r2SCAN+rVV10 run on one P atom on free-standing monolayer 1H-WS2 with one S vacancy in the upper face, where it lands from below finished: computed Eg at Γ (80-atom periodic sheet) = 0.55 eV
r2SCAN with HSE06 band edges + a polaron self-interaction correction run on Dy2O3 (Ia-3, #206), substitutional strontium on the dysprosium site, at the 8a Wyckoff position with 6 O nearest neighbours, average distance 2.28 Å (remark: a charge may not be stable; the host's gap may be too narrow; the carriers probably lie mostly on the host's atoms; this method missed its lab check; 4f levels left out) finished: charge-state transition level (0/1-) referenced to the VBM = 0.98 eV, charge-state transition level (0/1-) under the CBM = 4.47 eV
HISS run on hexagonal La2O3, substitutional copper on the lanthanum site, N↑ − N↓ equivalent to 1 μB at q = +1 and 0 μB at q = 0 (remark: it has rearranged away from the named sites; the same atoms are lower as another defect; the host also self-traps holes; such values missed their lab check) finished: vertical emission energy for radiative hole capture at charge state 0 = 0.10 eV, Franck-Condon photoionization energy for hole release from charge +1 = 2.48 eV
ωB97X-D3(BJ) run on silylation channel of the gas-phase RuF5 + SiHCl3 reaction leading to Ru(SiCl3)F4 + HF (remark: a species has a lower, rearranged form) finished: entropy change of the reaction at 298 K and 1 bar = -19.0 J/(mol K), zero-point vibrational energy contribution to the heat of reaction = -2.6 kJ/mol
RPBE ΔSCF on r2SCAN+rVV10 geometries run on bare Ta(110), Cl atom (in AlCl2; bonded to Al) of the adsorbed product of the step AlCl3 → AlCl2* + Cl*, coverage 0.81 per nm² (remark: its lab check passed, but had no case like this; the product may have lower forms; a charge-transfer final state, so the main line may lie higher) finished: Cl 2p3/2 BE (vs. EF, one-point calibration to experiment) = 198.79 eV
RPBE//rev-vdW-DF2 run on CH3CH(CH2)CH3 loss from adsorbed Al(CH3CH(CH2)CH3)(EtCp) to give Al(EtCp)* + CH3CH(CH2)CH3* on Al/Ru-terminated RuAl(110) (remark: this method puts whole depositions too far uphill; an adsorbate's ring lies on the surface, and has nearly left its metal) finished: energy of reaction with all species adsorbed separately = -0.32 eV
HSE06-D3(BJ)//r2SCAN+rVV10 run on otherwise clean GaAs(110) surface, reaction CH3* + H* → CH4(g) (recombinative desorption) at two bonded surface atoms (In-CH3 and As-H), in-plane supercell area 1.35 nm² (remark: r2SCAN+rVV10 missed its lab check on barriers; a higher saddle may lie on the way) finished: barrier height = 1.65 eV, reverse reaction barrier relative to the adsorbed product state = 2.23 eV
RPBE on r2SCAN+rVV10 geometries run on single Nb atom on freestanding 1T-PtS2 monolayer with two S vacancies at nearest sites on opposite faces (remark: the same calculation in r2SCAN+rVV10 missed its lab check; may not be converged; the empty opening is metastable) finished: transition-state energy for penetration relative to the free atom = -4.59 eV
HSE06 hybrid DFT run on theta-Al2O3 (C2/m, #12), substitutional nitrogen on the oxygen site paired with substitutional nitrogen on the oxygen site, charge +1, spin 1/2, on the O site with 3 Al at a mean 1.79 Å and the O site with 3 Al at a mean 1.79 Å, about C2h symmetry, nucleus: O with 3 Al at 1.76 to 1.88 Å, 2.96 Å from the atom with the most spin, mean of 4 alike (remark: this charge is never the stable one) finished: a_iso(¹⁷O) = -0.63 MHz, ¹⁷O dipolar hyperfine coupling T (A∥ = a_iso + 2T) = -1.29 MHz, ¹⁷O NQCC = 2.76 MHz, asymmetry parameter η = 0.24, Voronoi spin population of the atom = 0.007 electrons, p-projected spin magnetization within the atom's PAW sphere = 0.005 electrons
r2SCAN+rVV10 run on Ru(0001) with no preadsorbed species, band of the rock of CH3 bonded to In (the higher in wavenumber of 2 such; one mode per cell) at the reacting site after the step InMe3 → InMe2* + Me*, 1.0 nm² per periodic cell (remark: not checked against measurements; the product may have lower forms) finished: infrared intensity I⊥ (per cell, field perpendicular to the surface plane) = 30 km/mol
LAK on r2SCAN geometries run on amorphous In-Ga oxide (In:Ga = 1:2), Ga atom (bonded to 4 O; 3.18 Å from the defect) at an O vacancy (charge +2; the missing O was bonded to 1 In and 2 Ga; nearest metals Ga at 1.8 Å, In at 2.1 Å, Ga at 2.6 Å, Ga at 3.2 Å and In at 3.3 Å) (remark: such values missed their lab check; a learned potential made the glass; includes a lasting rearrangement of the glass) finished: C_Q (e²qQ/h) of ⁷¹Ga = -7.5 MHz
harmonic transition-state theory on r2SCAN+rVV10//rev-vdW-DF2 run on reaction CoCp(CO)2* → Co(CO)2* + (Cp)* on Si-terminated CoSi2(111) precovered with 8.1 H per nm², slab cell with a surface area of 1.49 nm² (remark: the same calculation in rev-vdW-DF2 missed its lab check on clean surfaces' barriers; the layer has a lower arrangement that the search missed; DFT didn't follow the whole path; may be too fast, as any rise to the separated fragments isn't counted) finished: decadic logarithm of the forward rate coefficient in s⁻¹ at 200 °C = 4.7, decadic logarithm of the forward rate coefficient in s⁻¹ at 300 °C = 6.1, decadic logarithm of the forward rate coefficient in s⁻¹ at 400 °C = 7.2, decadic logarithm of the reactive sticking coefficient at 300 °C in the absence of blocking by the layer = -1.3
PBEsol (partly with r2SCAN force constants) + T-matrix and Boltzmann transport run on β-Ga2O3 (C2/m, #12), substitutional potassium on the gallium site, octahedral Ga site, -2 charge state, free-carrier scattering neglected, defect concentration 1×10²⁰ cm⁻³, directionally averaged (remark: the same calculation in r2SCAN missed its lab check on dopants that give free carriers; the defect's scattering is probably a little low) finished: lattice thermal conductivity κL at 300 K for a boundary mean free path of 20 nm = 4.87 W/(m·K), lattice thermal conductivity κL at 300 K for a boundary mean free path of 100 nm = 7.36 W/(m·K), lattice thermal conductivity κL at 300 K for a boundary mean free path of 1000 nm = 10.8 W/(m·K)
r2SCAN meta-GGA run on ZnO (P6_3mc, #186), zinc vacancy at the mixed (a+c) threading dislocation, 1/3⟨11-23⟩ dislocation on (1-100), line parallel to [0001], energetically preferred core among those found, defect–defect distance along the line 10.4 Å (remark: this method missed its lab check in Si; may not be converged with the cell's size) finished: dislocation binding energy for a Fermi level 0.11 eV above the valence band maximum, positive if attractive = 2.58 eV, dislocation binding energy for a Fermi level 1.19 eV above the valence band maximum, positive if attractive = 1.98 eV
r2SCAN+rVV10 run on bare Ge(100) with asymmetric dimers in a p(2×2) arrangement, reaction N2H4 → NHNH2* + H* (dissociative adsorption), in-plane supercell area 1.28 nm² finished: R(H-Ge) in the transition-state geometry, new bond = 1.70 Å, R(N-Ge) in the transition-state geometry, new bond = 1.95 Å, d(H–N) at the TS (bond cleaved) = 1.65 Å, lower limit of the transition-state imaginary frequency = 915 cm^-1
HSE06-D3//r2SCAN+rVV10 run on Ru(EtCp)2 adsorbed on bare GaAs(110), coverage 0.74 per nm², intact (remark: the same calculation in r2SCAN+rVV10 missed its lab check) finished: E_ads (negative for stable adsorption) = -1.08 eV